When Pd5AuCu4 in Amm2, #38 is calculated with r2SCAN, the Debye temperature (elastic) is 274.0 K. We ran r2SCAN on 2H-gold(11-20) (7.1 Å film) and found that its E_surf is 1.01 J m-2. Measurements on Au (Fm-3m) find a mean surface energy of 1.41 J/m² (near melting point). We ran r2SCAN on Sr4RhPt(001) in C2/c, #15 (8.3 Å film) and found that its work function φ is 2.68 eV. When AgCuZn2(100) in I-4m2, #119 (3.7 Å film) is calculated with r2SCAN+SOC, the E_surf is 1.21 J m-2. When baddeleyite-type titanium dioxide in P21/c, #14 is calculated with HSE06, the calculated maximum gap around the Fermi energy is 3.836 eV and the calculated occupied-unoccupied gap is 3.836 eV. Experiment gives TiO2 (anatase, I41/amd) a band gap of 3.29 eV. We ran PBEsol on a film, in (110) orientation, of WRh8 (about 11 Å thick ({100} on the underlying cubic axes), with Co for the outermost Rh) and found that its near-Fermi-level density of states (DOS, window half-width ≈ 0.2 eV) is 1.435 states/eV per atom, its spin polarization near the Fermi level is -37.92 % and its highest spin moment of any atom is 1.654 μ_B. We ran PET-OMat-S (machine-learned potential) on the (001) face of aluminum phosphide (AlP) in P42/mnm, #136 (11.7 Å film) and found that its E_surf is 0.82 J m-2. When Co3Zn(10-10) in R-3m, #166 (4.3 Å film) is calculated with PBEsol, the E_surf is 2.30 J m-2. When ordered Cr3Sn0.25Si0.75 in Fm-3, #202 is calculated with PBEsol, the ΔH_f is -0.23 eV/atom. When Cs2TaBr6(0001) in P-3m1, #164 (12.5 Å film) is calculated with PBEsol, the near-Fermi-level density of states (DOS, window half-width ≈ 0.2 eV) is 1.066 states/eV per atom. We ran PBEsol on ordered Cd0.75Hg0.25S in Pm-3m, #221 (remark: doubtful: the cell and its end members may not have kept one structure) and found that its ΔE_mix vs. Fm-3m CdS and Fm-3m HgS is 4.170 meV per atom. We ran r2SCAN+D3(BJ) on a sheet of BiSbSeTe2 in R-3m (2 layers) and found that its cleaving energy is 0.32 J m-2. When Al2GaPAs2(010) in Imm2, #44 (11.9 Å film) is calculated with HSE06@PBE, the valence band maximum below the vacuum level is 5.67 eV. When a neutral Ti vacancy (site 3 of 3) in Ti3VWC5 in R3m (40-atom cell) is calculated with PBEsol (remark: doubtful: the average over energy may be far from the value at the Fermi level itself, and can even change the other way), the near-Fermi-level density of states (DOS, window half-width ≈ 0.4 eV) is 0.346 states/eV per atom. When the (100) surface of Zr8Cu in I4/mmm (4.7 Å film) is calculated with r2SCAN, the near-Fermi-level density of states (DOS, window half-width ≈ 0.2 eV) is 1.518 states/eV per atom. When Rb3LaCl6(010) in C2/m, #12 (8.0 Å film) is calculated with PBEsol, the electron affinity (EA) is 1.88 eV. When substitutional S on the O site (S_O) (site 5 of 6) in bismuth tetratitanate (Bi2Ti4O11) in P-1, #2 (1 in 22) is calculated with r2SCAN+D3(BJ) (remark: doubtful: the cell isn't fully relaxed), the calculated maximum gap around the Fermi energy is 2.509 eV and the calculated occupied-unoccupied gap is 2.509 eV. As measured, undoped Bi2Ti4O11 (monoclinic, C2/c) has an optical gap of 3.24 eV (powder, UV-Vis diffuse reflectance). We ran BEEF-vdW on a neutral In vacancy (site 1 of 2) in In2Al4N5As in P3m1 (48-atom cell, from the pure elements) (remark: doubtful: it includes the strain energy of another functional's geometry) and found that its formation energy E_f is 2.60 eV. When MoPd3 in I4/mmm, #139 is calculated with SevenNet-0 (machine-learned potential), the G_H is 37.40 GPa, the modulus of elasticity (Hill average) is 105.5 GPa, the single-crystal elastic constant C11 is 212.4 GPa, the single-crystal elastic constant C12 is 194.8 GPa, the single-crystal elastic constant C13 is 175.5 GPa and the single-crystal elastic constant C33 is 240.9 GPa. When neutral Si on the Cr site (Si_Cr) (site 2 of 2) in Cr5MnSi2 in P-4m2, #115 (32-atom cell) is calculated with optB86b-vdW, the near-Fermi-level density of states (DOS, window half-width ≈ 0.4 eV) is 0.797 states/eV per atom. We ran r2SCAN+SOC on the neutral Ge self-interstitial (Ge_i) in AuCu2GeTe4 in I-42m, #121 (32-atom cell, from the pure elements) (remark: doubtful: it includes the strain energy of another functional's geometry) and found that its formation energy E_f is 0.85 eV. When Ta2CrMn3 in R-3m, #166 is calculated with PBEsol, the ΔH_f is -0.22 eV/atom. When Pt3Ni4(11-20) in R3m, #160 (4.0 Å film) is calculated with r2SCAN, the near-Fermi-level density of states (DOS, window half-width ≈ 0.2 eV) is 0.782 states/eV per atom, the spin polarization near the Fermi level is -58.39 % and the highest spin moment of any atom is 1.218 μ_B. When Ti3Se4(010) in C2/m, #12 (3.5 Å film) is calculated with optB88-vdW, the work function φ is 4.64 eV.